First-principles data

Q: What does AMSET without the carriers' screening of phonons (r²SCAN's bands fitted to HSE06's, with spin-orbit coupling) give for stannite CdCu2SiTe4 (I-42m, tetragonal)?
A: The S (AMSET, n_e = 10¹⁹ cm⁻³, T = 600 K) is -286 μV K⁻¹ and the polar optical phonon scattering rate of electrons in the pure crystal at 600 K is 31.6 per ps.

Task: estimate the AMSET without the carriers' screening of phonons (r²SCAN's bands fitted to HSE06's, with spin-orbit coupling) result for InCsSb2As2 (C2221, orthorhombic) (temperature: 600, bands: hse06, carriers: electrons, doping: 19).
Answer: S (AMSET, n_e = 10¹⁹ cm⁻³, T = 600 K) -430 μV K⁻¹, AMSET power factor at 600 K and optimal electron doping 20.6 μW/(cm K²), n-type PF_max at 600 K (AMSET, best axis) 29.7 μW/(cm K²), ratio of the maximum n-type power factor along the best axis to the worst-axis power factor at the same carrier concentration (AMSET, 600 K) 2.2 and maximum n-type thermoelectric figure of merit at 600 K for an assumed κ_L 0.82

Task: estimate the AMSET without the carriers' screening of phonons (r²SCAN's bands fitted to HSE06's, with spin-orbit coupling) result for tetragonal thallium indium telluride (temperature: 600, bands: hse06, carriers: electrons, doping: 19).
Answer: S (AMSET, n_e = 10¹⁹ cm⁻³, T = 600 K) -389 μV K⁻¹, AMSET power factor at 600 K and optimal electron doping 18.1 μW/(cm K²), n-type PF_max at 600 K (AMSET, best axis) 24.3 μW/(cm K²), ratio of the maximum n-type power factor along the best axis to the worst-axis power factor at the same carrier concentration (AMSET, 600 K) 1.6 and maximum n-type thermoelectric figure of merit at 600 K for an assumed κ_L 0.68

Q: What does AMSET without the carriers' screening of phonons (r²SCAN's bands fitted to HSE06's, with spin-orbit coupling) give for TaCuAg2Te4 (P-42m, tetragonal) (temperature: 600, bands: hse06, carriers: electrons, doping: 19)?
A: The S (AMSET, n_e = 10¹⁹ cm⁻³, T = 600 K) is -499 μV K⁻¹, the AMSET power factor at 600 K and optimal electron doping is 17.2 μW/(cm K²), the n-type PF_max at 600 K (AMSET, best axis) is 22.5 μW/(cm K²), the ratio of the maximum n-type power factor along the best axis to the worst-axis power factor at the same carrier concentration (AMSET, 600 K) is 1.6 and the maximum n-type thermoelectric figure of merit at 600 K for an assumed κ_L is 0.75.

Task: estimate the AMSET without the carriers' screening of phonons (r²SCAN's bands fitted to HSE06's, with spin-orbit coupling) result for KTlIn2Se4 (I422) (temperature: 600, bands: hse06, carriers: electrons, doping: 19).
Answer: S (AMSET, n_e = 10¹⁹ cm⁻³, T = 600 K) -407 μV K⁻¹, AMSET power factor at 600 K and optimal electron doping 11.2 μW/(cm K²), n-type PF_max at 600 K (AMSET, best axis) 17.4 μW/(cm K²), ratio of the maximum n-type power factor along the best axis to the worst-axis power factor at the same carrier concentration (AMSET, 600 K) 2.2 and maximum n-type thermoelectric figure of merit at 600 K for an assumed κ_L 0.42

Q: What does AMSET without the carriers' screening of phonons (r²SCAN's bands fitted to HSE06's, with spin-orbit coupling) give for PdCs2C2 (P-3m1, trigonal) (temperature: 600, bands: hse06, carriers: electrons, doping: 19)?
A: The S (AMSET, n_e = 10¹⁹ cm⁻³, T = 600 K) is -448 μV K⁻¹, the AMSET power factor at 600 K and optimal electron doping is 6.8 μW/(cm K²), the n-type PF_max at 600 K (AMSET, best axis) is 15.7 μW/(cm K²), the ratio of the maximum n-type power factor along the best axis to the worst-axis power factor at the same carrier concentration (AMSET, 600 K) is 6.5 and the maximum n-type thermoelectric figure of merit at 600 K for an assumed κ_L is 0.31.

Q: What does AMSET, without screening, in r²SCAN with spin-orbit coupling give for IrRhS3 (R-3, rhombohedral) (temperature: 600, carriers: electrons, doping: 19)?
A: The S (AMSET, n_e = 10¹⁹ cm⁻³, T = 600 K) is -617 μV K⁻¹.

Q: What does AMSET without the carriers' screening of phonons (r²SCAN's bands fitted to HSE06's, with spin-orbit coupling) give for Sn3LaKTe5 (R3m, rhombohedral) (temperature: 600, bands: hse06, carriers: electrons, doping: 19)?
A: The S (AMSET, n_e = 10¹⁹ cm⁻³, T = 600 K) is -428 μV K⁻¹, the AMSET power factor at 600 K and optimal electron doping is 10.5 μW/(cm K²), the n-type PF_max at 600 K (AMSET, best axis) is 15.8 μW/(cm K²), the ratio of the maximum n-type power factor along the best axis to the worst-axis power factor at the same carrier concentration (AMSET, 600 K) is 273.6 and the maximum n-type thermoelectric figure of merit at 600 K for an assumed κ_L is 0.47.

Q: What does AMSET without the carriers' screening of phonons (r²SCAN's bands fitted to HSE06's, with spin-orbit coupling) give for BiSbTe3 (R3m)?
A: The S (AMSET, n_e = 10¹⁹ cm⁻³, T = 600 K) is -117 μV K⁻¹ and the polar optical phonon scattering rate of electrons in the pure crystal at 600 K is 53.2 per ps.

Task: estimate the AMSET without the carriers' screening of phonons (r²SCAN's bands fitted to HSE06's, with spin-orbit coupling) result for SbSe (P21/m, monoclinic) (temperature: 600, bands: hse06, carriers: electrons, doping: 19).
Answer: S (AMSET, n_e = 10¹⁹ cm⁻³, T = 600 K) -313 μV K⁻¹, AMSET power factor at 600 K and optimal electron doping 21.0 μW/(cm K²), n-type PF_max at 600 K (AMSET, best axis) 52.3 μW/(cm K²), ratio of the maximum n-type power factor along the best axis to the worst-axis power factor at the same carrier concentration (AMSET, 600 K) 13.0 and maximum n-type thermoelectric figure of merit at 600 K for an assumed κ_L 0.56

Task: estimate the AMSET without the carriers' screening of phonons (r²SCAN's bands fitted to HSE06's, with spin-orbit coupling) result for NbTlSe3 (P212121, orthorhombic) (temperature: 600, bands: hse06, carriers: electrons, doping: 19).
Answer: S (AMSET, n_e = 10¹⁹ cm⁻³, T = 600 K) -422 μV K⁻¹, AMSET power factor at 600 K and optimal electron doping 4.8 μW/(cm K²), n-type PF_max at 600 K (AMSET, best axis) 12.7 μW/(cm K²), ratio of the maximum n-type power factor along the best axis to the worst-axis power factor at the same carrier concentration (AMSET, 600 K) 18.2 and maximum n-type thermoelectric figure of merit at 600 K for an assumed κ_L 0.25

Task: estimate the AMSET without the carriers' screening of phonons (r²SCAN's bands fitted to HSE06's, with spin-orbit coupling) result for Sn2CuIrHf2 (I-42d, tetragonal) (temperature: 600, bands: hse06, carriers: electrons, doping: 19).
Answer: S (AMSET, n_e = 10¹⁹ cm⁻³, T = 600 K) -247 μV K⁻¹, AMSET power factor at 600 K and optimal electron doping 41.0 μW/(cm K²), n-type PF_max at 600 K (AMSET, best axis) 51.3 μW/(cm K²), ratio of the maximum n-type power factor along the best axis to the worst-axis power factor at the same carrier concentration (AMSET, 600 K) 2.5 and maximum n-type thermoelectric figure of merit at 600 K for an assumed κ_L 1.01